Q: What does r2SCAN give for the N1 O2 Ti6(11-21) surface (#162)?
A: The electron work function is 4.03 eV.

Task: estimate the r2SCAN result for Ba2HfTiO6 (P4mm).
Answer: volume per atom 13.8 Å3/atom

Q: What does r²SCANh give for monoclinic Gd2MoO6?
A: The volume per atom is 13.2 Å3/atom.

Q: What does r²SCANh give for ordered Zn2Ge0.125Si0.875O4 (#82)?
A: The enthalpy of formation is -2.22 eV per atom.

Task: estimate the r2SCAN result for C3 Sc4 (#220).
Answer: shear modulus of elasticity 70 GPa and Young's modulus 176 GPa

Task: estimate the r2SCAN result for the ordered In1.5Al0.5O3(111) surface (#206).
Answer: semi-local DFT ionization potential (IP) 6.72 eV and semilocal electron affinity χ = E_vac − E_C 4.58 eV

Q: What does r2SCAN give for the (001) surface of Nb3N (Pnma)?
A: The electron work function is 3.55 eV.

Task: estimate the r2SCAN result for NbIrB3 (Cmcm).
Answer: calculated energy band gap 0.00 eV

Task: estimate the HSE06 result for Ag2InGaSe4 (I-4).
Answer: enthalpy of formation -0.57 eV per atom

Q: What does HSE06 give for Ba1 O3 Zn2 (#36)?
A: The calculated energy band gap is 3.58 eV.

Q: What does r2SCAN give for Hf1 N4 Zr2 (#62)?
A: The bulk modulus is 212 GPa.

Task: estimate the r2SCAN result for ordered CuBTe1.5Se0.5 (#5).
Answer: volume per atom 20.4 Å3/atom

Task: estimate the r²SCAN+rVV10 result for a neutral S vacancy in CsHf4S8 (R-3m).
Answer: ΔM_tot per vacancy 0.00 μ_B

Task: estimate the r2SCAN result for N6 Ti4 Zr1 (#63).
Answer: magnetization M 0.00 μB per atom

Task: estimate the r2SCAN result for Ir8 Mn1 (#139).
Answer: density 20.87 g cm⁻³, energy relative to the most stable decomposition products 26 meV per atom, cohesive energy E_c 6.79 eV per atom and density of states at the Fermi energy 0.71 per eV per atom

Q: What does r2SCAN give for Bi7 O18 Ta3 (#12)?
A: The ε_elec from r2SCAN is 5.73.

Task: estimate the r2SCAN result for Co1 Ge1 Sc1 (#62).
Answer: bulk modulus 116 GPa

Task: estimate the r2SCAN result for HfTa3Co2 (Fmm2).
Answer: shear modulus of elasticity 60 GPa and Young's modulus 165 GPa

Q: What does HSE06 give for Lu2 Mo1 O6 (#15)?
A: The calculated minimum vertical gap between the valence and conduction bands is 3.19 eV and the calculated band gap in the presence of spin-orbit coupling is 3.18 eV.

Q: What does r2SCAN give for Al1 Ru16 Si15 (#225)?
A: The density is 8.65 g cm⁻³, the energy relative to the most stable decomposition products is 3 meV per atom, the cohesive energy E_c is 6.12 eV per atom and the density of states at the Fermi energy is 0.13 per eV per atom.

Task: estimate the r²SCAN+rVV10 result for the Ba2 Cd1 S3(001) surface (#62) (remark: from the mean of two faces 1.1 eV apart).
Answer: semilocal electron affinity χ = E_vac − E_C 2.45 eV and semi-local DFT ionization potential (IP) 5.01 eV

Task: estimate the r2SCAN result for Cr1 Ir5 (#65).
Answer: calculated energy band gap 0.00 eV

Q: What does r²SCAN+rVV10 give for Hg1 S2 Se1 Zn2 (#36)?
A: The enthalpy of formation is -0.69 eV per atom.

Task: estimate the r²SCAN+rVV10 result for NiV2Se4 (P-3m1).
Answer: enthalpy of formation -0.66 eV per atom

Q: What does optB86b-vdW give for Be1 N4 Si2 Zn1 (#82)?
A: The volume per atom is 9.4 Å3/atom.

Task: estimate the r2SCAN result for Au1 In1 Zr1 (#216).
Answer: enthalpy of formation -0.61 eV per atom

Q: What does r²SCAN+rVV10 give for O33 Pb27 Pd1 Ti2 (#1)?
A: The shear modulus of elasticity is 20 GPa and the Young's modulus is 50 GPa.

Task: estimate the r2SCAN result for Ag1 Al8 (#139).
Answer: magnetization M 0.00 μB per atom

Task: estimate the RPBE result for the Sn2 Ta1(011) surface (#70) (slab: large).
Answer: ΔE_F (RPBE) -1.703 eV

Task: estimate the r²SCAN+rVV10 result for As1 Te5 Zr4 (#12).
Answer: enthalpy of formation -1.11 eV per atom

Task: estimate the r²SCAN+rVV10 result for Al2 In1 Na1 Te4 (#97).
Answer: calculated minimum vertical gap between the valence and conduction bands 2.12 eV

Task: estimate the r2SCAN result for Ir1 Mg1 Sn1 (#62).
Answer: magnetization M 0.00 μB per atom